compound  symmetry  case  functional  remark  result
KNaLi2Ti2Cr2Se8  C2/m  -  MS0  -  magnetic moment 0.50 Bohr magnetons per atom
vanadium disulfide (VS2)  Cmcm  -  HSE06+D3(BJ)  -  maximum local spin moment 1.076 μ_B
intermetallic Mg6IrPd2(10-10) slab  P-3m1  thickness t = 7.9 Å  optB86b-vdW  doubtful: it includes the strain energy of another functional's geometry  surface energy 1.23 J/m2
intermetallic YPtPdIn  P63mc  neutral Vac_Pd, supercell size: 32 atoms  r²SCAN  -  density of states N(E) averaged over approximately E_F ± 0.4 eV 0.530 states/eV per atom
intermetallic CsNa2Bi(10-11) slab  P-3m1  thickness t = 8.9 Å  sX-LDA  -  theoretical smallest direct gap 0.232 eV
CaLaSe2 (calcium lanthanum selenide)  P4/mmm  neutral Vac_La, 32-atom cell, μ_i = μ_i(pure element)  r2SCAN+SOC  doubtful: it includes the strain energy of another functional's geometry  energy of formation 1.88 eV
Cu2HgSiS4  I-42m  -  r²SCAN  -  formation energy per atom -0.50 eV per atom
ScNi2AsO6  R3  Ti_Sc, on 1 of 4 sublattice sites  LDA+U  -  total magnetic moment per cell 1 μ_B; maximum local spin moment 1.649 μ_B
potassium tribromide (KBr3)  P-1  (001) surface, thickness t = 7.0 Å  r²SCAN  doubtful: it includes the strain energy of another functional's geometry  surface energy 0.09 J/m2
intermetallic Pd3Au3Ag(10-10) slab  P63/m  thickness t = 12.9 Å  AM05  doubtful: it includes the strain energy of another functional's geometry  surface energy 1.59 J/m2
M'-gadolinium tantalate  -  Cr_Ta, on 1 of 4 sublattice sites  DD-r2SCANH  doubtful  theoretical largest gap near E_F 2.887 eV
Eu2MgSi2O7  P-421m  Y_Eu, on 1 of 8 sublattice sites  HSE  -  density of states N(E) averaged over approximately E_F ± 0.4 eV 0.051 states/eV per atom; degree of spin polarisation around E_F 24.56 %; total magnetic moment per cell 49.44 μ_B; maximum local spin moment 6.894 μ_B
intermetallic Sc2Pd2Pt2Zn3  Cm  -  LDA  doubtful: it includes the strain energy of another functional's geometry  formation energy per atom -0.80 eV per atom
tin(II) bromide (SnBr2)  P-3m1  two-dimensional structure, 1 ML  LDA  -  conduction band minimum below the vacuum level 4.61 eV
Zr2S3 (zirconium sulfide)  P-31c  neutral Xe_i, supercell size: 40 atoms  r²SCAN  -  density of states N(E) averaged over approximately E_F ± 0.4 eV 0.484 states/eV per atom
Ni5O8  R-3m  F substituting for O (3-fold site), 1 in 16  GGA-PBEsol  doubtful  density of states N(E) averaged over approximately E_F ± 0.4 eV 0.434 states/eV per atom; degree of spin polarisation around E_F 16.08 %; total magnetic moment per cell 1.018 μ_B; maximum local spin moment 1.339 μ_B